Simulation summary

Heusler FeCo2Ge (space group Fm-3m), +2.4% uniaxial strain along [110] by MS-PBEl -> calculated band gap 0.00 eV
EuCa3Zn2 (space group P4mm) by PBEsol -> calculated band gap 0.00 eV
Sr2LuPO6 (space group Fm-3m), relaxed from R-3 by HSE06 -> calculated band gap 6.67 eV
NiSnSb (space group F-43m) by PBEsol -> calculated band gap 0.00 eV
frohbergite (FeTe2) by HSE06 -> calculated band gap 1.12 eV; vs experiment: band gap = 0.92 eV (marcasite, polycrystal, thermal gap, from data above 600 K)
chalcopyrite ZnSnN2 (space group I-42d) by BLYP -> calculated band gap 0.23 eV
Ti6Al3CN2 (space group Cm) by BLYP -> calculated band gap 0.00 eV
LuMo5 (space group P4/mmm), uniaxial strain ε = +0.5% along [100] by HSE06 -> calculated band gap 0.00 eV
Cu2O3 (space group Fdd2) by AK13 -> calculated band gap 0.47 eV
Sr3CaRh4Sn4 (space group I4mm) by MS0 -> calculated band gap 0.00 eV
Mg2GeSiN4 (space group I-4) by TASK -> calculated band gap 4.93 eV
BaMgCu2Al2 (space group P-3m1) by HISS+SOC -> calculated band gap 0.00 eV